Formula  Symmetry  Case  Functional  Remark  Result
monoclinic hafnium oxide  P21/c, #14  Zr_{Hf}–H_{i} pair, charge 0, spin 1/2, about C1 symmetry, nucleus: Hf with 7 O at 2.04 to 2.26 Å, 5.67 Å from the atom with the most spin  DD-PBE0 on HSE06 geometries  this charge is never the stable one  net spin on the atom (in its Voronoi cell) 0.004 electrons
Ir(111) (clean)  -  band of the symmetric Ru-C stretch of CH bonded to two C and Ru (one mode per cell) at the reacting site after the step Ru(EtCp)2 → C14H17Ru* + H* (Ru(EtCp)2 dissociates at a C-H bond of an ethyl's CH3), lateral cell size 1.0 nm²  r2SCAN+rVV10  the product may have lower forms  mean length of the stretching bonds 2.180 Å; Cartesian force constant between the bond's two atoms (along the bond) 6.3 eV/Å²; share of the named motion in the band 52 %
In-Ga-O in the amorphous phase (In:Ga at. ratio 3:1)  -  Ga atom (bonded to 4 O; 3.82 Å from the defect) at an O vacancy (charge +2; the missing O was bonded to 3 In; nearest metals In at 2.2 Å, In at 2.3 Å, In at 2.4 Å, Ga at 3.6 Å and Ga at 3.8 Å)  HSE06 on r2SCAN geometries  such values missed their lab check; a learned potential made the glass; includes a lasting rearrangement of the glass  quadrupole coupling C_Q of ⁷¹Ga -15.8 MHz
a-InGaZnO (In:Ga:Zn = 2:1:2)  -  O atom (neighbours Ga at 1.84 Å (which has 4 O), In at 2.13 Å (4 O), In at 2.19 Å (6 O); 3.82 Å from the defect) at an O vacancy holding one H (charge 0; as H on metal; the missing O was bonded to 2 In and 1 Zn; nearest metals Zn at 1.8 Å, In at 2.2 Å, In at 2.3 Å, Zn at 2.9 Å and Ga at 3.5 Å)  r2SCAN  not checked against measurements; a learned potential made the glass; it may ionize in a larger cell; this form is never the stable one in HSE06  isotropic ¹⁷O hyperfine coupling -89.0 MHz; principal ¹⁷O hyperfine value (smallest in size) -78.0 MHz; principal ¹⁷O hyperfine value (middle in size) -78.0 MHz; principal ¹⁷O hyperfine value (largest in size) -111 MHz